DFT results

Al2V3HfC2 (#156), Mo on the vanadium site (Mo_V) (site 3 of 3), on 1 of 12 sublattice sites | HSE | density of states within about 0.4 eV of the Fermi level 0.354 states/eV per atom